Computed values

We ran r²SCAN on N at an interstitial site (Nᵢ) in monoclinic zirconia (net spin 0 μB at charge -1 and 1 μB at charge -2) (remark: a lower electronic state was found; one charge is never the lowest (negative U); such energies were too low in their lab check) and found that its vertical photoionization energy for electron emission from charge state -2 is 3.52 eV.
We ran HSE06 on La on Ca's site in CaF2 [Fm-3m] (net spin 1 μB at charge 0 and 0 μB at charge -1, in a metastable form at charge 0) (remark: such energies were too low in their lab check) and found that its vertical photoionization energy for electron emission from charge state -1 is 2.27 eV and its vertical PL energy, valence band hole captured by the defect at q = -1 is 7.18 eV.
When Zn substituting for Y (Zn(Y)) in bixbyite yttrium oxide (on the Y site with 6 O neighbours at a mean 2.28 Å, net spin 1 μB at charge 0 and 0 μB at charge -1) is calculated with r²SCAN (remark: the same atoms are lower as another defect; the host also self-traps holes; such energies were too low in their lab check), the vertical optical ionization energy, hole to the valence band, initial charge state 0 is 1.34 eV.
When Si on Hf's site next to W on Hf's site in monoclinic HfO2 [P21/c] (net spin 2 μB at charge -2 and 1 μB at charge -3, in a metastable form at charge -2) is calculated with DD-r2SCAN (remark: the pair isn't bound at some charges; such values missed their lab check), the vertical photoionization energy for electron emission from charge state -3 is 1.49 eV.
We ran r²SCAN on F on O's site next to Hf on Si's site in α-quartz SiO2 [P3221] (net spin 0 μB at charge +1 and 1 μB at charge 0, in a metastable form at charge +1) (remark: it has rearranged away from the named sites; one charge is never the lowest (negative U); such energies were too low in their lab check) and found that its vertical photoionization energy for electron emission from charge state 0 is 5.63 eV and its vertical PL energy, valence band hole captured by the defect at q = 0 is 0.98 eV.
We ran r²SCAN on a H–Ta defect pair (Hᵢ–Ta(Hf)) in ordered Hf₀.₅Zr₀.₅O₂ [Pc] (net spin 1 μB at charge -1 and 0 μB at charge -2, in a metastable form at charge -2) (remark: such energies were too low in their lab check) and found that its vertical photoionization energy for electron emission from charge state -2 is 1.34 eV.
When As substituting for Al (As(Al)) in alpha-alumina (net spin 0 μB at charge -2 and 1 μB at charge -3) is calculated with HSE06 (remark: one charge is never the lowest (negative U); such energies were too low in their lab check), the vertical photoionization energy for electron emission from charge state -3 is 2.45 eV and the vertical PL energy, valence band hole captured by the defect at q = -3 is 5.67 eV.
When a H–N defect pair (Hᵢ–N(O)) in cubic indium oxide (net spin 1 μB at charge +3 and 0 μB at charge +2, in a metastable form at charge +3) is calculated with DD-r2SCAN (remark: it has rearranged away from the named sites; one charge is never the lowest (negative U); the pair isn't bound at some charges; the host also self-traps holes; such values missed their lab check), the vertical optical ionization energy, hole to the valence band, initial charge state +3 is 2.53 eV.